Calculations on the (Zr_Ga + Fe_Ga) complex in beta-gallium(III) oxide (charge +1, spin 5/2, on the Ga site with 6 O at a mean 2.00 Å and the Ga site with 6 O at a mean 2.00 Å, about C1 symmetry, nucleus: Ga with 4 O at 1.83 to 1.86 Å, 3.29 Å from the atom with the most spin) with DD-PBE0 on HSE06 geometries yield a nuclear quadrupole coupling constant (NQCC) of gallium-69 of 13.6 MHz and a Voronoi atomic spin population ρ of 0.006 electrons. Calculations on a Zn atom (bonded to 3 O and 1 H; to 4 O without the defect; 1.68 Å from the defect) at an O vacancy with one H 3.7 Å away (charge -1; as H on metal; the missing O was bonded to 4 Zn; the metals nearest to the vacant site are Zn at 1.3 Å, Zn at 1.7 Å, Zn at 1.7 Å, Zn at 2.8 Å and In at 3.3 Å) in amorphous indium-zinc oxide (1:3 In:Zn) with LAK on r2SCAN geometries (remark: such values missed their lab check; a learned potential made the glass; it may ionize in a larger cell; metals trap two of the electrons, and in HSE06 such forms are almost never as stable as charge +1; includes a lasting rearrangement of the glass) yield a C_Q(⁶⁷Zn) of 10.2 MHz. Calculations on the metal atom (of those within 4 Å) whose 1s level changes most at interstitial H (charge +1) in amorphous phase of InGaZnO4 (3 K/ps quench) with r2SCAN meta-GGA (remark: such values missed their lab check, which had only other elements; a learned potential made the glass; some sites include a lasting rearrangement of the glass) yield a ¹¹⁵In C_Q magnitude (mean of 18 In sites) of 255 MHz, a lower end of the range of ¹¹⁵In C_Q magnitudes at 18 indium sites of 139 MHz, an upper end of the range of ¹¹⁵In C_Q magnitudes at 18 indium sites of 359 MHz, a 1σ width of the distribution of indium-115 quadrupolar coupling (C_Q) magnitudes over 18 In sites of 60 MHz, a site-averaged magnitude of C_Q for ¹¹⁵In coordinated to 5 O (9 sites) of 277 MHz and a site-averaged magnitude of C_Q for ¹¹⁵In coordinated to 6 O (9 sites) of 232 MHz. Calculations on the (Si_Hf + Nb_Hf) complex in monoclinic hafnia [P2_1/c] (charge -1, spin 1, about C1 symmetry, nucleus: Si with 5 O at 1.69 to 1.86 Å, part of the defect, 3.26 Å from the atom with the most spin) with r2SCAN on HSE06 geometries yield a Voronoi atomic spin population ρ of 0.022 electrons. With LDA on r2SCAN+rVV10 geometries, we obtain for a short-circuited TiN(111)/Al0.67Sc0.33N(0001)/TiN(111) capacitor with a wurtzite film and Ti-terminated electrodes (8 cation planes thick, ordered alloy with zigzag chains of the rarer cation, rock-salt TiN strained to fit the film, abrupt single-domain model, with Ta in place of the metal of the electrode's first plane at its top interface, at the top electrode) (remark: the same calculation in r2SCAN+rVV10 missed its lab check; the electrode is strained by up to 5.6%; an electrode reconstructed; includes any change in the interface's bonding) a ferroelectric modulation of the electron barrier height (polarisation away from minus towards the electrode) of -0.80 eV. With rev-vdW-DF2, we obtain for NH2NH adsorbed on the (10-15) surface of Ru precovered with 1.2 chd per nm² (1.69 nm² cell, chd: 1,3-cyclohexadiene) a shortest interfacial N–Ru bond, adsorbate N to surface Ru of 2.12 Å, a nitrogen–hydrogen bond length in the adsorbate of 1.03 Å and an intra-adsorbate N–N bond length of 1.46 Å. With r2SCAN meta-GGA, we obtain for O interstitial near the m-HfO2(001)/a-SiO2 interface (5.5 Å into the amorphous SiO2 from interface 1, bonded to 1 O at charge +2, bonded to 2 Si at charge -2) (remark: one site in one model; a metastable level in HSE06; the defect moves or rebonds away from this site; its depth differs with its charge; the same calculation in HSE06 missed its lab check) a thermodynamic transition level ε(+1/0) referenced to the valence band maximum of monoclinic HfO2 of 0.91 eV. Calculations on Ga on Si's site next to Ge on Si's site in alpha-quartz SiO2 [P3221] (charge 0, spin 1/2, about C1 symmetry, nucleus: O with 1 Si at 1.60 Å and 1 Ga at 1.78 Å, 2.75 Å from the atom with the most spin) with HSE06 hybrid DFT (remark: HSE06, which gave the structure, may spread the hole too far) yield a PAW-sphere p spin population of the atom of 0.047 electrons. Calculations on substitutional vanadium on the Si site complexed with substitutional B on the Si site in 4H-silicon carbide (4H polytype, charge -1, spin 1/2, on the hexagonal site of Si and the quasi-cubic site of Si, about C1 symmetry, nucleus: Si with 4 C at 1.86 to 1.89 Å, 3.09 Å from the atom with the most spin) with r2SCAN on HSE06 geometries (remark: the isotropic part lacks core polarization) yield an isotropic hyperfine constant a(²⁹Si) of -36.0 MHz and a ²⁹Si anisotropic hyperfine parameter b (with A∥ = a + 2b) of -1.70 MHz. With r2SCAN+rVV10, we obtain for the removal of one surface atom as NiO(g) on (010) surface of NiSi (indexed in Pnma with b as the shortest axis), initially clean, following adsorption of 0.9 oxygen atoms per nm² (1.13 nm² cell) (remark: not checked against measurements; a rebuilt layer, which a real surface needn't reach; an upper bound; the starting surface has a lower form) a ΔE_rem (minimum over sites found, any ligands supplied by the surface) of 7.83 eV. Calculations on the (N_i + Sc_Al) complex in 2H-aluminum nitride (charge +1, spin 1, about Cs symmetry, nucleus: Al with 4 N at 1.83 to 1.86 Å, 1.83 Å from the atom with the most spin) with HSE06 hybrid DFT yield a ²⁷Al quadrupolar coupling constant of 11.5 MHz, an EFG asymmetry parameter η of 0.38, a Voronoi atomic spin population ρ of 0.032 electrons, a s-projected spin magnetization within the atom's PAW sphere of 0.003 electrons, a PAW-sphere p spin population of the atom of 0.013 electrons and a d-orbital spin population in the atom's PAW sphere of 0.012 electrons. Calculations on antipolar Pbca-ZrO2 with 12.5% of the host cations replaced by holmium and 3.12% of the oxygen sites left vacant to compensate (stress-free, one quasi-random Zr28Ho4O62 cell) with r2SCAN+rVV10 (remark: not checked against measurements) yield a minimum pseudocubic lattice parameter of 5.081 Å, a middle pseudocubic lattice parameter of 5.143 Å and a max(apc, bpc, cpc) of 5.273 Å. Calculations on substitutional vanadium on the In site in bixbyite indium(III) oxide [Ia-3] (charge 0, spin 1, on the In site with 6 O at a mean 2.19 Å, about C2 symmetry, nucleus: O with 1 V at 2.07 Å and 3 In at 2.17 to 2.25 Å, 2.07 Å from the atom with the most spin, mean of 2 alike) with r2SCAN on HSE06 geometries yield a ¹⁷O quadrupolar coupling constant CQ of 1.88 MHz and a Voronoi atomic spin population ρ of 0.006 electrons. With rev-vdW-DF2//r2SCAN+rVV10, we obtain for adsorbed H2 on a bare β-Si3N4 (0001) surface (coverage 0.67 per nm², reacted: split into H (on N) and H (on Si), 1 H-H bond opened) (remark: not checked against measurements; the surface is metastable, as it has a lower form) an adsorption energy of the reacted state relative to the gas-phase molecule (negative if exothermic) of -2.07 eV. Calculations on the surface reaction H2* + Cl* → HCl* + H* on the Si/Ti-terminated Ti5Si3(0001) surface with RPBE//rev-vdW-DF2 (remark: the program warned about an electronic state; only an estimate, as no saddle converged) yield a ΔE‡ from the separately adsorbed reactants of 1.42 eV. Calculations on B-doped InGaZnO4 (R3m, 11.1% of Zn sites substituted, 1.4×10²¹ cm⁻³) (crystal with separate Ga and Zn layers, neutral dopants in a periodic supercell, undoped r2SCAN lattice parameters, Cs site symmetry, without SOC) with HSE06 on r2SCAN geometries (remark: not checked against measurements; another form is close in energy, and other methods may prefer it) yield a ratio of free-electron concentration to dopant concentration of 1. Calculations on IrO(acac)* → Ir(acac)* + O* on the Ir(100) surface (acac: acetylacetonate) with RPBE//rev-vdW-DF2 yield a barrier height from the adsorbed reactant to the transition state of 0.73 eV. With rev-vdW-DF2//r2SCAN+rVV10, we obtain for the reaction O-ZnEt* + O → O-ZnO* + Et (ligand's substitution by a radical; following O-H* + ZnEt2 → O-ZnEt* + C2H6; the grafted Zn is bonded to one O and one OH of the surface) on OH-covered wurtzite ZnO(0001) with 5.6 bridging OH groups per nm² (1.08 nm² cell) (remark: not checked against measurements; other bonds change too; the polar slab has an unscreened field) a reaction energy with both reactants and products at infinite separation of -1.56 eV. Calculations on a Zn atom (bonded to 4 O; 3.43 Å from the defect) at an O vacancy holding one H (charge +1; as H on metal; the missing O was bonded to 1 In and 3 Zn; nearest metals Zn at 2.0 Å, Zn at 2.2 Å, In at 2.6 Å, Zn at 2.7 Å and Zn at 3.2 Å) in amorphous indium-zinc oxide (1:5 In:Zn) with LAK on r2SCAN geometries (remark: such values missed their lab check; a learned potential made the glass) yield a C_Q(⁶⁷Zn) of -10.7 MHz. With ωB97M-V/SMD//B3LYP-D4, we obtain for the aqueous cleavage of the Hf-O bond of Hf(OH)3-OHf(OH)3 (a cluster model of HfO2) by water (6 further explicit waters, in pure water, hydrolysis) (remark: this method missed its lab check; the metal has fewer neighbors than in many solids, so may react far more easily than its film; the metal may hold too few waters; ωB97M-V's barriers on metals are below measured ones; forms with a further bridge, which can be much lower, were left out) a Gibbs free energy of activation ΔG‡ at 25 °C for the greatest climb from the reactants or any previously reached minimum of 49.6 kJ/mol and a log10 of the per-bond transition state theory rate in s⁻¹ at 25 °C in pure H2O of 4.1. Calculations on aqueous cleavage of the Hf-O bond in Hf(OH)3-OY(OH)2(H2O) (cluster model of doped or mixed HfO2) by HF2⁻ (3 further explicit waters, etchant at 1 mol/L, a path on which the metal first binds the new group) with ωB97M-V/SMD//B3LYP-D4 (remark: this method missed its lab check; the metal has fewer neighbors than in many solids, so may react far more easily than its film; the metal may hold too few waters; ωB97M-V's barriers on metals are below measured ones; forms with a further bridge, which can be much lower, were left out) yield an in vacuo electronic energy contribution to the free energy of activation at 25 °C of 98.4 kJ/mol, a continuum solvation component of the Gibbs free energy barrier at 25 °C of -32.1 kJ/mol, a ZPE part of the Gibbs barrier (25 °C) of 0.9 kJ/mol, a thermal enthalpy contribution to ΔG‡ at 25 °C of -2.4 kJ/mol and a −TΔ‡S (25 °C) of 5.3 kJ/mol. Calculations on Si in the Σ11 (113) symmetric grain boundary with a [1-10] tilt axis in bcc W (substituting for W, 3.0 solute atoms per nm²) with LAK + Landauer transport (remark: the same calculation in r2SCAN missed its lab check on pure metals' clean boundaries; the functionals differ widely on the added resistance; may not be converged) yield an additional specific resistance due to the solute of 0.49 fΩ m², an areal resistance of 1.97 fΩ m², a mean probability of electron backscattering at the interface of 59.7 % and a Landauer conductance divided by cross-sectional area of 0.3027 ×10¹⁵ S/m². With PW6B95-D3(BJ)//ωB97X-D3(BJ), we obtain for an intermediate of the gas-phase ligand exchange Co(Me-amd)2 + AlCl3 → Co(Me-amd)Cl + Al(Me-amd)Cl2 (quartet, with both the old and the new bonds; Me-amd: N,N'-dimethylacetamidinate) (remark: not checked against measurements) a H_rel (298 K, separated reactants as zero) of -230.5 kJ/mol. Calculations on the reaction RhCp(CO)2(g) + 29/4 O2(g) → Rh(s) + 7 CO2(g) + 5/2 H2O(g) with rev-vdW-DF2 (remark: this method missed its lab check, putting depositions too far uphill) yield a reaction energy from total electronic energies of -31.44 eV, a reaction free energy ΔG(T = 200 °C, pi = 1 bar for each gas) of -31.64 eV, a reaction free energy ΔG(T = 300 °C, pi = 1 bar for each gas) of -31.73 eV and a reaction free energy ΔG(T = 400 °C, pi = 1 bar for each gas) of -31.83 eV. Calculations on Sc on Al's site in Al8SbAs7 [F-43m] (an ordered alloy, on the 16e site with 4 As neighbours at a mean 2.48 Å, in the growth that favours it most, with chemical potentials relative to the elements of -1.94 eV for Sc and 0 eV for Al) with r2SCAN with HSE06 band edges (remark: the defect may not keep this charge in a larger cell; not checked against measurements) yield a formation energy (charge -1, Fermi level at VBM) of 3.35 eV. With PBEsol on r2SCAN geometries, we obtain for the Sc_Ir defect in cubic IrAl [Pm-3m] (remark: not checked against measurements; may not be converged with the cell's size) a solution energy of Sc relative to bulk Sc and bulk Ir of 1.65 eV. Calculations on the gas-phase ligand exchange via proton transfer Ti(CH3)Cl3 + (CH3)3CNH2 → Ti((CH3)3CNH)Cl3 + CH4 with ωB97X-D3(BJ) yield a change in entropy from reactants to products at 298 K and 1 bar of -30.6 J/(mol K) and a zero-point energy correction to the reaction enthalpy of -1.7 kJ/mol. Calculations on Zr migration by the vacancy mechanism in Ni2Al3 [P-3m1] (on Ni's site, paired with a vacancy of Ni) with r2SCAN meta-GGA (remark: not checked against measurements; the host rearranges differently round the pair and the lone vacancy; in the lowest pair an atom of Al has filled the Ni vacancy and left its own site empty) yield a solute–vacancy binding enthalpy at 0 K (positive when the pair is bound) of 0.51 eV. With HSE06-D3(BJ)//r2SCAN+rVV10, we obtain for the etch step *AlF2 + *O + HF(g) + HF(g) → *AlF2-F + *O-H + HF(g) (HF splitting its H-F bond over AlF2 and O, with a second HF as the proton's relay) on amorphous Al2O3 slab carrying 7.2 F atoms per nm² of surface (at a site with one Al that starts bonded to F at 1.65, F at 1.72, O at 1.79 and O at 1.82 Å, 1.11 nm² cell) (remark: not checked against measurements; a better way to the gas may need less; a higher saddle may lie on the way; a lower path may exist; one patch of a glass that a learned potential made; one site of one small amorphous model; the barrier may be largely the molecule's release from another site; the surface is metastable, as it has a lower form) an overall barrier height (greatest energy of any state above any preceding one, desorption steps included) of 1.42 eV. With r2SCAN+rVV10, we obtain for a single Al adatom on Pt(111) under 1.5% of biaxial compression (remark: not checked against measurements; the program warned about an electronic state) a hopping barrier along the easiest diffusion direction of 0.248 eV. Calculations on Y,F-codoped monoclinic Hf0.5Zr0.5O2 (P21/c) with Y on 3.12% of cation sites and F on 1.56% of anion sites (stress-free, one quasi-random Zr16Hf15YO63F cell) with r2SCAN meta-GGA (remark: not checked against measurements) yield a mean high-frequency relative permittivity of 4.65. Calculations on interstitial O in Re [P63/mmc] (under 1 bar of O2, if no compound forms) with RPBE on rescaled r2SCAN geometries (remark: the same calculation in r2SCAN missed its lab check on heats of solution) yield a log10 of the equilibrium concentration of dissolved O in atoms per host atom at 100 °C of -13.3, a log10 of the equilibrium concentration of dissolved O in atoms per host atom at 400 °C of -9.5 and a log10 of the equilibrium concentration of dissolved O in atoms per host atom at 800 °C of -7.7.